Computed values

| formula | system | functional | remark | total electron-impact ionization cross section at 10 eV [Å²] | total electron-impact ionization cross section at 12 eV [Å²] | total electron-impact ionization cross section at 15 eV [Å²] | total electron-impact ionization cross section at 20 eV [Å²] | total electron-impact ionization cross section at 30 eV [Å²] | total electron-impact ionization cross section at 50 eV [Å²] |
|---|---|---|---|---|---|---|---|---|---|
| gaseous In(SiMe3)Cl2 | name: dichloro(trimethylsilyl)indium | binary-encounter-Bethe (BEB) theory on G0W0 levels//ωB97X-D3(BJ) | not checked against measurements | 0.0499 | 0.829 | 3.76 | 9.55 | 17.2 | 23.0 |
| gaseous GeOI | name: iodooxogermanium | binary-encounter-Bethe (BEB) theory on G0W0 levels//ωB97X-D3(BJ) | not checked against measurements | 0.0199 | 0.660 | 2.37 | 4.83 | 7.86 | 9.92 |